| formula | symmetry | method | V/N [A^3/atom] |
|---|---|---|---|
| La-Ni-Ir-Al compound LaNiIrAl$_{5}$ | Imm2 | r2SCAN | 18 |